At the r2SCAN meta-GGA level, Sn on Ga's site next to interstitial H in β-Ga2O3 [C2/m] (charge 0, at a 6-fold site of Ga, Cs symmetry, atom: the defect's H, with 2 Ga as neighbours) shows a Ga-H-Ga angle of 108 °.